First-principles data

Compound; Method; Remark; Result
MoTe2/CdPSe3 heterobilayer; r2SCAN+rVV10 with HSE06 band edges; this method failed a lab check: barrier for holes; valence band offset of CdPSe3 with respect to MoTe2 -1.150 eV
ZrSi2(010)/BaSnO3(100) stack; r2SCAN+rVV10 with HSE06 band edges; this method failed a lab check: a barrier's change between two metals on one substrate; "n-type SBH -0.68 eV; p-type SBH 3.27 eV"